crystal  space group  method  remark  ΔE$_{f}$ [eV atom⁻¹]
PbCoF4  C2/m  LAK  doubtful: it includes the strain energy of another functional's geometry  -2.60